First-principles data

We ran r2SCAN meta-GGA on As on N's site next to B on Ga's site in wurtzite GaN (P63mc) (charge +1, Cs symmetry, local vibrational mode: the 7th highest of 7, in a phonon gap) and found that its fraction of the mode's kinetic energy on an N atom 1.58 Å from the defect's B (larger fraction of 2 such atoms) is 0.27, its mode kinetic energy fraction on the defect B is 0.22, its kinetic energy distribution (KED) fraction for the more weakly contributing of 2 N atoms located 1.58 Å from the defect B is 0.13, its fraction of the mode's kinetic energy on one N atom 1.57 Å from the defect B atom is 0.12, its fraction of the mode's kinetic energy on one As atom 2.18 Å from the defect B atom is 0.02 and its polar angle θ of the displacement relative to c (defect B) is 36 °.
We ran r2SCAN meta-GGA on P on Si's site next to interstitial F in zinc-blende SiGe (F-43m) (an ordered alloy, charge 0, Cs symmetry, local vibrational mode: the 7th highest of 7, in a phonon gap) and found that its mode kinetic energy fraction on the defect F is 0.63, its fractional contribution of a nearby germanium atom to the kinetic energy of the mode (greater of 2 such contributions) is 0.07, its normalised kinetic energy distribution (KED) weight of the Ge atom contributing less to the mode out of 2 nearby is 0.06 and its angle between ⟨110⟩ and the displacement of the defect F atom is 11 °.
We ran r2SCAN meta-GGA on C on S's site next to N on S's site in 2H-WS2 (P63/mmc) (2H polytype, at the measured lattice, charge -1, C3v symmetry, local vibrational mode: the highest of 4, 2-fold degenerate) and found that its mode kinetic energy fraction on the defect C is 0.96.
We ran r2SCAN meta-GGA on the complex formed by a Si-for-Zr substitution and a Zr vacancy in monoclinic ZrO2 (P2_1/c) (charge -4, C1 symmetry, local vibrational mode: the 3rd highest of 3, mainly a stretch of O-Si) and found that its fraction of the mode's kinetic energy on one O atom 1.65 Å from the defect Si atom is 0.63, its mode kinetic energy fraction on the defect Si is 0.22, its fraction of the mode's kinetic energy on one O atom 1.70 Å from the defect Si atom is 0.04 and its fraction of the mode's kinetic energy on one O atom 1.58 Å from the defect Si atom is 0.02.
We ran r2SCAN meta-GGA on the complex formed by a Cu-for-Zn substitution and a Si-for-Zn substitution in wurtzite ZnO (charge +2, C1 symmetry, local vibrational mode: the 2nd highest of 4) and found that its mode kinetic energy fraction on the defect Si is 0.45, its fraction of the mode's kinetic energy on an O atom 1.67 Å from the defect's Si (larger fraction of 2 such atoms) is 0.28, its kinetic energy distribution (KED) fraction for the more weakly contributing of 2 O atoms located 1.67 Å from the defect Si is 0.24 and its polar angle θ of the displacement relative to c (defect Si) is 89 °.
We ran r2SCAN meta-GGA on the complex formed by a substitutional Si dopant and a C self-interstitial in C (Fd-3m) (charge +1, C1 but nearly Cs symmetry, local vibrational mode: the 2nd highest of 3) and found that its mode kinetic energy fraction on the defect C is 0.47, its modal kinetic energy fraction (one C at 1.36 Å from the defect C) is 0.28, its modal kinetic energy fraction (one C at 1.39 Å from the defect C) is 0.15, its modal kinetic energy fraction (one C at 1.30 Å from the defect C) is 0.07 and its angle between ⟨111⟩ and the displacement of the defect C atom is 14 °.
We ran r2SCAN meta-GGA on the complex formed by a N-for-P substitution and a H interstitial in cubic InP (F-43m) (charge +1, C3v symmetry, local vibrational mode: the 2nd highest of 4, a bend or wag of H across its bond to N, 2-fold degenerate) and found that its mode kinetic energy fraction on the defect H is 0.92 and its mode kinetic energy fraction on the defect N is 0.08.
When the complex formed by an O-for-N substitution and a S-for-N substitution in wurtzite AlN (charge 0, C1 symmetry, local vibrational mode: the only one, in a phonon gap) is calculated with r2SCAN meta-GGA, the mode kinetic energy fraction on the defect O is 0.34, the fraction of the mode's kinetic energy on one Al atom 1.78 Å from the defect O atom is 0.12, the fraction of the mode's kinetic energy on one Al atom 1.76 Å from the defect O atom is 0.07, the fraction of the mode's kinetic energy on a nearby N atom is 0.06, the fraction of the mode's kinetic energy on one Al atom 1.89 Å from the defect O atom is 0.03 and the polar angle θ of the displacement relative to c (defect O) is 66 °.